With r2SCAN+rVV10, we obtain for a shorted capacitor of wurtzite Al0.67Sc0.33N (0001) on Pt(111) and under Nb-ended NbN(111) (8 cation planes thick, ordered alloy with zigzag chains of the rarer cation, fcc Pt and rock-salt NbN strained to fit the film, abrupt single-domain model, polarized toward the top interface, at the interface that the polarization points away from) (remark: not checked against measurements; the top electrode is strained by up to 5.0%) an interfacial N–Pt contact density (N in the film, Pt in the electrode) of 10.9 per nm², a minimum d(N–Pt) across the interface (film N, electrode Pt) of 2.10 Å, an average length of interfacial contacts between N atoms of the film and Pt atoms of the electrode of 2.15 Å, an interfacial Sc–Pt contact density (Sc in the film, Pt in the electrode) of 14.5 per nm², a minimum d(Sc–Pt) across the interface (film Sc, electrode Pt) of 2.63 Å and an average length of interfacial contacts between Sc atoms of the film and Pt atoms of the electrode of 3.29 Å.